Computed values

Calculations on hexagonal close-packed Mg with rVV10 (remark: the same as without the splitting, since it has no polar mode) yield a highest phonon at Γ with LO-TO splitting of 255 cm⁻¹.
With PBEsol, we obtain for Ba₂B₁₀O₁₇ [#2] (remark: it relaxed far from the starting structure) a formation energy of -2.65 eV per atom.